Simulation summary

At the a fit to the RPA's screening (on r2SCAN's bands) level, MgAg2GeTe4 (I-4) shows a screening parameter of 1.13 Å⁻¹. At the a fit to the RPA's screening (on r2SCAN's bands) level, GaY3O6 (Cmc21) shows a screening parameter of 1.43 Å⁻¹. According to a fit to the RPA's screening (on r2SCAN's bands), stannite-type copper zinc tin sulfide has a screening parameter of 1.26 Å⁻¹. At the a fit to the RPA's screening (on r2SCAN's bands) level, La2SeF4 (R-3m) shows a screening parameter of 1.37 Å⁻¹.